First-principles data

BaTiN2 (I-42d) by SOGGA => hole mass (harmonic mean over directions) 0.688 m_e
Li2SnGeSeS3 (Cm) by DFT-PBEsol => hole mass (harmonic mean over directions) 0.589 m_e, shear modulus (Hill average) 13.91 GPa, Young's modulus (Hill average) 35.44 GPa, highest zone-centre vibration of the computed cell 395.9 cm⁻¹, Poisson's ratio (Hill average) 0.274, longitudinal speed of sound in a polycrystal 3.460 km/s
silver copper aluminum telluride AgCuAl2Te4 (I-42m, tetragonal) by DFT-PBEsol => hole mass (harmonic mean over directions) 0.204 m_e, shear modulus (Hill average) 20.55 GPa, Young's modulus (Hill average) 54.74 GPa, elastic constant C11 71.54 GPa, elastic constant C12 46.64 GPa
Be2ZnCdTe4 (Pm) by DFT-PBEsol (remark: doubtful) => hole mass (harmonic mean over directions) 0.304 m_e
Br4ICl3 (Imm2, orthorhombic) by rVV10 (remark: doubtful) => hole mass (harmonic mean over directions) 1.625 m_e
ordered Ba0.75Sr0.25C2 (C2, monoclinic) by DFT-r2SCAN (remark: doubtful: two programs disagree under PBEsol) => hole mass (harmonic mean over directions) 4.401 m_e
silver cadmium indium sulfide AgCd2InS4 (I-42m, tetragonal) by DFT-PBEsol => hole mass (harmonic mean over directions) 0.249 m_e, shear modulus (Hill average) 16.90 GPa, Young's modulus (Hill average) 46.48 GPa, elastic constant C11 74.73 GPa, elastic constant C12 56.14 GPa
barium indium oxide BaIn2O4 (Fd-3m, cubic) by r2SCAN+D3(BJ) (remark: doubtful) => hole mass (harmonic mean over directions) 4.436 m_e
hafnium zirconium sulfide HfZr2S6 (C2/m, monoclinic) by mBEEF => hole mass (harmonic mean over directions) 0.865 m_e
Cd2MgS2Te (Imm2, orthorhombic) by DFT (LDA) (remark: doubtful) => hole mass (harmonic mean over directions) 0.308 m_e
Li2Bi2O2SSe (P4mm, tetragonal) by DFT-r2SCAN (remark: doubtful) => hole mass (harmonic mean over directions) 0.789 m_e
In3Al4SbAs6 (Cm, monoclinic) by PBEsol+D3 (remark: doubtful: the gap is so narrow that the bands may be inverted) => hole mass (harmonic mean over directions) 0.294 m_e
lutetium scandium nitride LuSc3N4 (P-43m, cubic) by DFT-PBEsol => hole mass (harmonic mean over directions) 1.622 m_e, shear modulus (Hill average) 42.61 GPa, Young's modulus (Hill average) 116.4 GPa, elastic constant C11 173.6 GPa, elastic constant C12 129.8 GPa
CaMgPCl (R-3m, rhombohedral) by r2SCAN+D3(BJ) => hole mass (harmonic mean over directions) 0.672 m_e
strontium thiogallate (I422, tetragonal) by DFT-PBEsol => hole mass (harmonic mean over directions) 0.828 m_e, shear modulus (Hill average) 24.04 GPa, Young's modulus (Hill average) 59.74 GPa, elastic constant C11 60.70 GPa, elastic constant C12 22.76 GPa
Zn4SSeTe2 (I-42m, tetragonal) by TASK => hole mass (harmonic mean over directions) 0.322 m_e